First-principles data

When the neutral Va_{Cd} defect (site 2 of 2) in rhombohedral Mg2Cd2Zn3O7 (R3m) (42-atom cell, from the pure elements) is calculated with PET-OMat-S (machine-learned potential) (remark: doubtful: the cell isn't fully relaxed), the defect formation energy is 4.32 eV.
We ran BEEF-vdW on the (110) facet of tetragonal Ru2Ni2Cu (I4/mmm) (7.4 Å film) and found that its density of states within about 0.2 eV of the Fermi energy is 1.196 states/eV per atom.
We ran MACE-MPA-0 (machine-learned potential) on tetragonal Ti2ZnSn (I4/mmm) and found that its bulk elastic modulus is 114 GPa.
When the (100) surface of Sc2SbSe (Pnma) (6.8 Å film) is calculated with DFT (PBEsol), the density of states within about 0.2 eV of the Fermi energy is 0.827 states/eV per atom.
When the (100) facet of monoclinic strontium selenite (P2_1/m) (16.9 Å film) is calculated with r²SCAN+D3(BJ) (remark: doubtful: it includes the strain energy of another functional's geometry), the surface energy per unit area is 0.80 J m⁻².
When the Au_{Al} defect (site 2 of 2) in D022 vanadium trialuminide (1 in 27) is calculated with DFT (PBEsol), the ΔE_sub is -0.08 eV.
When the (100) facet of tetragonal BaAgSF (P4/nmm) (16.8 Å film) is calculated with hybrid DFT (HSE06), the EA is 2.14 eV.
When cubic Ni6In2N (Fm-3m) is calculated with DFT (PBEsol), the formation enthalpy is -0.16 eV per atom.
We ran r²SCAN+D3(BJ) on Al substituting for V (site 2 of 2) in TaV2SnS8 (P2/m) (1 in 4) and found that its density of states within about 0.4 eV of the Fermi energy is 0.305 states/eV per atom, its spin polarization near EF is 75.20 %, its total magnetization of the cell is 3.977 μ_B and its largest single-site spin moment (m_max) is 1.585 μ_B.
When the (001) surface of FeAs4 (C2/m) (18.6 Å film) is calculated with DFT (PBEsol), the mean nearest-neighbor separation is 2.314 Å, the film thickness measured between the outermost atomic centers is 17.00 Å and the minimum distance between any two atoms is 2.276 Å.
We ran DFT-LDA on the (100) facet of tetragonal ordered In0.8Al0.2Sb (I-4m2) (6.9 Å film) and found that its E_vac − E_VBM is 4.82 eV.
When the (010) surface of Pd5Se (C2/m) (4.3 Å film) is calculated with DFT (r2SCAN), the mean nearest-neighbor separation is 2.505 Å, the film thickness measured between the outermost atomic centers is 2.340 Å and the minimum distance between any two atoms is 2.460 Å.
When the F_{O} defect in monoclinic FeC6N6H8O2 (C2/m) (1 in 4) is calculated with rVV10, the lattice constant a is 12.16 Å, the b is 7.389 Å, the c lattice constant is 6.473 Å, the mean dopant–nearest-neighbour distance is 1.458 Å and the volumetric strain based on volume per atom is 0.677 %.
When a neutral S vacancy in CrAg3S4 (I-42m) (32-atom cell) is calculated with DFT (r2SCAN), the density of states within about 0.4 eV of the Fermi energy is 0.383 states/eV per atom and the spin polarization near EF is 62.95 %.
We ran DFT (r2SCAN) on tetragonal UCuAs2 (P4/nmm) and found that its density of states within about 0.2 eV of the Fermi energy is 0.619 states/eV per atom, its spin polarization near EF is 71.25 % and its largest single-site spin moment (m_max) is 2.255 μ_B.
We ran HSEsol on the Mn_{Fe} defect in tetragonal FeIr7 (I4/mmm) (1 in 4) and found that its density of states within about 0.4 eV of the Fermi energy is 0.586 states/eV per atom, its spin polarization near EF is -2.85 % and its largest single-site spin moment (m_max) is 4.071 μ_B.